Simulation summary

At the r²SCAN + spin-orbit coupling level, gamma-NiZrH₃ (r2SCAN-relaxed structure, a < c < b) shows a mean Fermi velocity of 4.63 ×10⁵ m/s.
At the r2SCAN level, orthorhombic InAu₃ (Pmmn) (r2SCAN-relaxed structure, a < c < b) shows a mean Fermi velocity of 13.3 ×10⁵ m/s.
According to PBEsol, rammelsbergite (NiAs2) (Pnnm) (r2SCAN structure, axes c < a < b) has a mean Fermi velocity of 5.59 ×10⁵ m/s.
According to HSE06, C15 Ir₂Sc (Fd-3m) (r2SCAN-relaxed structure) (remark: the lattice has imaginary phonons at 295 K in one or more functionals) has a mean Fermi velocity of 3.88 ×10⁵ m/s.
At the HSE06 level, Rh2B (Pnma) (r2SCAN structure, axes b < a < c) shows a mean Fermi velocity of 3.66 ×10⁵ m/s.
At the HSE06 level, CaHg3 (P63/mmc) (r2SCAN structure) shows a mean Fermi velocity of 10.4 ×10⁵ m/s.
At the LAK level, LuPd2Si2 (I4/mmm) (r2SCAN structure) shows a mean Fermi velocity of 7.18 ×10⁵ m/s.
According to r2SCAN, orthorhombic IrLiB (Fddd) (r²SCAN geometry, a < b < c setting) has a mean Fermi velocity of 5.24 ×10⁵ m/s.
At the PBEsol level, rhombohedral Be₁₇Hf₂ (R-3m) (r2SCAN-relaxed structure) shows a mean Fermi velocity of 6.28 ×10⁵ m/s.
According to PBEsol, LaAuCd (P-62m) (r2SCAN structure) has a mean Fermi velocity of 4.00 ×10⁵ m/s.
At the HSE06 level, rutile tantalum dioxide (P4₂/mnm) (r2SCAN-relaxed structure) (remark: the lattice has imaginary phonons at 295 K in one or more functionals) shows a mean Fermi velocity of 7.77 ×10⁵ m/s.
At the LAK level, MoRhP (Pnma) (r2SCAN structure, axes b < a < c) shows a mean Fermi velocity of 3.03 ×10⁵ m/s.